DFT results

We ran r²SCAN on RhIr<sub>2</sub>Pd intermetallic in R-3m and found that its colour parameter L* is 91, its a* is 0.00, its colour coordinate b* is 3 and its C* (CIELAB color) is 3.
When cesium terbium cadmium chloride (CsTbCdCl<sub>6</sub>) in P312 is calculated with r²SCAN+rVV10 shifted to the HSE06 gap, the refractive index extrapolated to infinite wavelength is 1.65, the clamped-ion dielectric permittivity ε(∞) is 2.73, the refractive index at 589 nm is 1.68, the optical anisotropy Δn in the long-wavelength limit is 0.007, the Δn at 589 nm is 0.008 and the Abbe no. is 40.
When PuBrF<sub>2</sub> in Cmcm is calculated with r²SCAN+U, the net magnetization is 1.25 μB/atom.
When Zr<sub>2</sub>TiNi<sub>3</sub>PdAs<sub>4</sub> in Pm is calculated with r²SCAN, the 4d-projected local density of states at the Fermi level per eV per zirconium atom is 0.24, the 3d-projected local density of states at the Fermi level per eV per titanium atom is 0.46, the 3d-projected local density of states at the Fermi level per eV per nickel atom is 0.18, the 4d-projected local density of states at the Fermi level per eV per palladium atom is 0.077, the 4s-projected local density of states at the Fermi level per eV per arsenic atom is 0.004 and the 4p-projected local density of states at the Fermi level per eV per arsenic atom is 0.064.
We ran HSE06 on HfZr5N6 in C2/m and found that its calculated band gap E<sub>g</sub> is 0.00 eV.
When MnRh<sub>3</sub>Zn<sub>2</sub> intermetallic in Cmmm is calculated with r²SCAN, the formation energy per atom is -0.46 eV/atom.
We ran r²SCAN on Ca2Ni12Si7 in P-6 and found that its 3d-projected local density of states at the Fermi level per eV per calcium atom is 0.51, its 3d-projected local density of states at the Fermi level per eV per nickel atom is 0.57 and its 3p-projected local density of states at the Fermi level per eV per silicon atom is 0.39.
When CsPaMoO6 in Imma is calculated with r²SCAN, the electron m* (∥ a) is 0.71 mₑ, the m<sub>e</sub>* along c is 1.3 mₑ and the electron effective mass along b is 2.4 mₑ.
When Rh<sub>5</sub>ZnGa<sub>6</sub> intermetallic in Immm is calculated with r²SCAN, the colour parameter L* is 74, the a* is 0.00, the colour coordinate b* is -3 and the C* (CIELAB color) is 3.
When nickel palladium antimonide (NiPd<sub>3</sub>Sb<sub>2</sub>) in Ibam is calculated with r²SCAN, the formation energy per atom is -0.32 eV/atom.
When Ti3TaGe2C2 in P3m1 is calculated with r²SCAN, the centre of gravity of the occupied Ge 4p states with respect to the Fermi energy is -3.48 eV, the 2p orbital population per C atom (occupied states) is 3.3 and the centre of gravity of the occupied C 2p states with respect to the Fermi energy is -4.09 eV.
We ran r²SCAN shifted to the HSE06 gap on silver palladium aluminum fluoride (Ag<sub>2</sub>PdAlF<sub>6</sub>) in P-1 and found that its refractive index extrapolated to infinite wavelength is 1.83, its clamped-ion dielectric permittivity ε(∞) is 3.33, its refractive index at 589 nm is 1.92, its optical anisotropy Δn in the long-wavelength limit is 0.255, its Δn at 589 nm is 0.367 and its direct-transition absorption onset at α = 1 × 10⁴ cm⁻¹ is 2.80 eV.
We ran r²SCAN+rVV10 on CsK2RuCl8 in #10 and found that its avg. Bader charge (Cs) is 0.89 e, its avg. Bader charge (K) is 0.86 e, its avg. Bader charge (Ru) is 1.43 e and its avg. Bader charge (Cl) is -0.50 e.
We ran r²SCAN on yttrium iridium germanide (Y<sub>3</sub>IrGe<sub>3</sub>) in C2/m and found that its mean imaginary part of the interband dielectric function from 800 to 2500 nm is 27.
When ZrCoAs2 in P4/nmm is calculated with r²SCAN, the avg. Bader charge (Zr) is 1.68 e, the avg. Bader charge (Co) is -0.09 e and the avg. Bader charge (As) is -0.79 e.
We ran r²SCAN on copper hafnium nitride (CuHf<sub>4</sub>N<sub>3</sub>) in R-3m and found that its hyperbolic window width is 0.00 eV and its mean imaginary part of the interband dielectric function from 800 to 2500 nm is 58.
We ran r²SCAN+U on rubidium iron chromium fluoride (Rb<sub>2</sub>FeCrF<sub>6</sub>) in I4/mmm and found that its principal component of the electric field gradient at the rubidium site is 0.35 ×10²¹ V/m², its (V<sub>xx</sub> − V<sub>yy</sub>)/V<sub>zz</sub> at the Rb site is 0.00, its absolute value of the nuclear quadrupole coupling constant of rubidium is 1.11 MHz, its highest pure quadrupole resonance frequency of rubidium is 0.557 MHz, its principal component of the electric field gradient at the iron site is 14.1 ×10²¹ V/m² and its (V<sub>xx</sub> − V<sub>yy</sub>)/V<sub>zz</sub> at the Fe site is 0.00.
When YZr<sub>3</sub>C<sub>2</sub>S<sub>2</sub> in P3m1 is calculated with r²SCAN, the calculated band gap E<sub>g</sub> is 0.00 eV.
We ran r²SCAN on barium tin phosphide (Ba<sub>4</sub>SnP) in C2/c and found that its calculated band gap E<sub>g</sub> is 0.00 eV.
We ran r²SCAN on lanthanum platinum copper germanide (La<sub>3</sub>Pt<sub>2</sub>Cu<sub>2</sub>Ge<sub>4</sub>) in Immm and found that its 5d-projected local density of states at the Fermi level per eV per lanthanum atom is 1.02, its 4f-projected local density of states at the Fermi level per eV per lanthanum atom is 0.079, its 5d-projected local density of states at the Fermi level per eV per platinum atom is 0.64, its 3d-projected local density of states at the Fermi level per eV per copper atom is 0.12, its 4s-projected local density of states at the Fermi level per eV per germanium atom is 0.030 and its 4p-projected local density of states at the Fermi level per eV per germanium atom is 0.41.
When Cu2Ge(PO4)2(OH)2·4H2O in P21/c is calculated with r²SCAN+U, the NN H–O separation is 0.97 Å, the NN P–O separation is 1.53 Å, the NN Ge–O separation is 1.85 Å and the NN Cu–O separation is 1.95 Å.
We ran r²SCAN+rVV10 on Rb<sub>2</sub>VSeS<sub>2</sub> in C2/m and found that its mean Rb Bader volume is 28.7 Å³, its mean V Bader volume is 10.6 Å³, its mean Se Bader volume is 43.5 Å³ and its mean S Bader volume is 35.6 Å³.
We ran r²SCAN on Ti<sub>10</sub>GeBi<sub>6</sub> in P-31m and found that its DOS at E<sub>F</sub> is 0.65 per eV per atom.
When strontium bismuth tantalum oxide (SrBi<sub>2</sub>Ta<sub>2</sub>O<sub>9</sub>) in Cmc2<sub>1</sub> is calculated with r²SCAN+rVV10, the hole DOS mass m<sub>dh</sub> is 7.3 mₑ, the effective valence band density of states (300 K) is 4.9e+20 per cm³ and the energy separation between the two highest valence bands is 0.00 eV.